Formula  Space group  System  Theory  Remark  Result
CdCl2 on ZrSe2, parallel, AbC CaB stacking  -  sites lettered from the bottom, anions in capitals, strained to a common lattice  HSE06-D3(BJ) on r2SCAN+rVV10 geometries  not checked against measurements  electrostatic potential step (vacuum above minus below) 71.4 mV
H-capped Si(110) with H bonded 1:1 to the top-layer Si atoms  -  C atom (in C5H3F6O2; bonded to H, O and 2 C) of reacted hexafluoroacetylacetone (enol) (turned into C5H3F6O2 (with H from the slab, on Si)), coverage 0.80 per nm²  r2SCAN ΔSCF on r2SCAN+rVV10 geometries  its lab check passed, but had no case like this; other products may be lower  core-level C 1s binding energy (from the vacuum level of the adsorbate-free surface, calibrated to one measured line) 292.03 eV
solid Mg(thf)(C5H5)2  -  molecular crystal, space group C2/c, 2 formula units per primitive cell  r2SCAN+rVV10//rev-vdW-DF2  the same calculation in rev-vdW-DF2 missed its lab check on differences between like compounds; melting and decomposition are ignored; a very soft mode may overstate the entropy and pressure  log10 of the vapor pressure in Pa (25 °C) -5.0; log10 of the vapor pressure in Pa (75 °C) -1.6; log10 of the vapor pressure in Pa (125 °C) 0.9; log10 of the vapor pressure in Pa (175 °C) 2.8; sublimation temperature at a vapor pressure of 1 Torr 429 K
non-crystalline AlOF  -  ligand transfer F* + B(CH3)3 → CH3* + BF(CH3)2, which hands CH3 to a top Al atom (originally bonded to 4 F and 2 O), 1.39 nm² cell  r2SCAN+rVV10  not checked against measurements; one site of one small amorphous model; the starting site has a lower form  adsorption energy before reaction (negative if bound) -0.50 eV; reaction energy (from the separated reactants to the separated products) 0.71 eV; reaction energy (from the separated reactants to the adsorbed products, before desorption) 0.86 eV
rutile GeO2  P42/mnm  F on O's site next to a vacancy of O, charge 0, spin 1/2, about C2v symmetry, nucleus: F with 1 Ge at 1.82 Å, part of the defect, 2.18 Å from the atom with the most spin  r2SCAN on HSE06 geometries  -  net spin on the atom (in its Voronoi cell) 0.030 electrons
nitrided SiO2 on the polar faces of 4H-SiC  -  Si atom (bonded to 1 H at 1.48 Å and 3 C at 1.88 Å; bonded to the added H; 0.8 Å into the 4H-SiC from the interface at the Si face (0001) of 4H-SiC) at an O vacancy with added 2 H (charge +2; 1.3 Å into the amorphous SiO2 from the interface at the Si face (0001) of 4H-SiC) in a stack  PBEsol ΔSCF on HSE06 geometries  atoms' shifts narrowly missed their lab check; one small model of the interface; the frozen core made Si's shifts 12% too large in test molecules  core-level Si 2p binding-energy shift (relative to the mean line inside the 4H-SiC without the defect) 0.65 eV; initial-state part of the Si 2p shift (relative to the mean line inside the 4H-SiC without the defect) 0.43 eV; final-state (screening) part of the Si 2p shift (relative to the mean line inside the 4H-SiC without the defect) 0.22 eV
a-GaZnO (Ga:Zn = 1:1)  -  O atom (bonded to 2 Ga and 2 Zn; 3.29 Å from the defect) at interstitial H (charge -1; as a hydroxyl; nearest metals Zn at 2.2 Å, Zn at 2.5 Å, Ga at 2.7 Å, Ga at 2.8 Å and Ga at 3.0 Å)  LAK on r2SCAN geometries  such values missed their lab check; a learned potential made the glass; metals trap two of the electrons; the sign means little, as η is near 1  quadrupole coupling C_Q of ¹⁷O -2.80 MHz
cubic HfN  Fm-3m  vacancy-mediated Fe diffusion, on N's site, paired with a vacancy of N  r²SCAN  not checked against measurements  solute-vacancy binding energy (positive if they attract) 0.03 eV